Simulation summary

RPBE//r2SCAN+rVV10 run on a-SiO2 surface, F surface density 4.1 nm⁻², etch step (*O)SiF3 + F(g) → *O• + SiF4(g) (F• breaking the last Si-O back bond, from the Si side; once the site has reacted with 1 HF), Si site, starting bonds (Å): F 1.56, F 1.56, F 1.57, O 1.60, cell 1.45 nm² (remark: not checked against measurements; one patch of a glass that a learned potential made; one site of one small amorphous model; the surface is metastable, as it has a lower form) finished: ΔE_ads before reaction (negative if bound) = -0.16 eV, net reaction energy including product desorption, relative to the separated reactants = -1.21 eV, reaction energy from the separated reactants to the adsorbed products, before desorption = -0.94 eV, energy to desorb the gaseous product = -0.27 eV